ordered Mg₀.₇₅Zn₀.₂₅Se in P4̄3m, antisite Se on the Zn sublattice (Se_Zn)
functional: r²SCAN+rVV10 with HSE06 band edges
zero-phonon transition energy for hole capture by the q = -1 defect: 2.21 eV
d_FC (hole capture, initial charge state -1): 1.07 eV
⟨ħω⟩ (h⁺ capture, initial q = -1): 16 meV
lower limit of the Huang-Rhys parameter for hole capture at q = -1: 65.8
classical hole capture barrier (q = -1): 0.31 eV
free-to-bound emission peak (radiative hole capture, initial q = -1): 1.15 eV

ordered CaZr₀.₅Ti₀.₅SiO₅ in P1̄, substitutional Al on the Zr site (Al_Zr)
functional: r²SCAN with HSE06 band edges
luminescence band width at 300 K for capture of an electron by the defect with charge 0: 0.85 eV

Ti₄BN₂ in Cmcm, dilute substitutional Ba on the Ti site (Ba_Ti)
functional: DFT (r2SCAN)
solution energy at the solubility limit: 7.07 eV
volume change: 16.9 Å³ per solute atom

MgMn(CO₃)₂ in R3̄, (011̄2)-oriented surface, top layer half a layer of O, then half a layer of C₂O₂, half a layer of O and MgMn, from the bulk band edges
functional: hybrid DFT (HSE06)
electron affinity χ: 2.30 eV

Cu₁₀Te₄S₁₃ in Cm, substitutional P on the S site (P_S), site 2a at 0.74 0 0.77, in the growth that favours it most
functional: r²SCAN with HSE06 band edges
remark: further charges may be stable
formation energy (charge -1, Fermi level at VBM): 2.93 eV

ordered LaNiGe₀.₅Si₀.₅ in P6̄m2, (101̄0)-oriented surface, top layer half a layer of La, then NiGe
functional: DFT (r2SCAN)
electron work function: 2.37 eV

KAgO in I4/mmm, K vacancy, in the growth that favours it most
functional: r²SCAN with HSE06 band edges
remark: further charges may be stable
defect formation energy at mid-gap: 1.44 eV

Sr₃W₂N₆ in I4/mmm, (103)-oriented surface, top layer Sr, then 2 N
functional: DFT (r2SCAN)
electron work function: 2.40 eV